Computed values

Within r2SCAN+rVV10, Y6Bi5Sb (C2/m) is found to have a C46 of 18.8 GPa.